First-principles data

[r2SCAN+rVV10] RbUI6 (space group #12): magnetization M = 0.0 μB per atom
[r2SCAN+rVV10] Rb4MgAs2 (space group #166): shortest Mg–As bond length = 2.46 Å, shortest Rb–As bond length = 3.44 Å
[r2SCAN] Sr2Pd3As3 (space group #71): bulk modulus B0 = 84 GPa
[r2SCAN] Sc3CoC4 (space group #71): real part of the dielectric constant at a wavelength of 633 nm = 4.2, ε″(633 nm) = 19
[r2SCAN] Ca2Au3Ga4Sb (space group P-4m2), 121Sb Mössbauer spectrum: Sb isomer shift relative to InSb = -1.58 mm/s, e²qQ for Sb = 8.19 mm/s, electric field gradient Vzz at Sb = -18.7 ×10²¹ V/m², electric field gradient asymmetry η at the antimony nucleus = 0.00
[r2SCAN+rVV10] C6H15BrN3NaO3 (space group #159): stiffness matrix element C11 = 45.4 GPa, stiffness matrix element C12 = 16.6 GPa, stiffness matrix element C13 = 13.9 GPa, stiffness matrix element C33 = 33.4 GPa, stiffness matrix element C44 = 10.9 GPa, stiffness matrix element C15 = -2.7 GPa
[r2SCAN] V2Cr4Al3C3 (space group #15): shortest Cr–C bond length = 1.97 Å, shortest V–C bond length = 1.99 Å, shortest Cr–Al bond length = 2.68 Å
[r2SCAN] lithium tungstate(IV): mean Bader effective charge QB of Li = 0.91 e, mean Bader effective charge QB of W = 3.10 e, mean Bader effective charge QB of O = -1.23 e
[r2SCAN] Y2Ni2In (space group #127): mean atomic volume = 20 Å3/atom
[r2SCAN] Li2TaO3 (space group Fddd): Pugh's ductility index (B/G) = 1.67, longitudinal sound velocity vL = 5.57 km/s, transverse speed of sound = 3.21 km/s, mean sound velocity vm = 3.57 km/s, Debye temperature = 501 K, κph,min = 1.5 W/(m K)
[r2SCAN] Zn2Ga3Al (space group #11): optical reflectivity R at 450 nm = 77 %, optical reflectivity R at 550 nm = 74 %, optical reflectivity R at 633 nm = 73 %, optical reflectivity R at 650 nm = 73 %
[r2SCAN] BaZnF4 (space group Pnma): ∂Eg/∂p = 25.8 meV/GPa, calculated volumetric deformation potential of the energy gap = -1.41 eV, calculated dE_g^dir/d ln V = -1.11 eV, bulk modulus = 54.9 GPa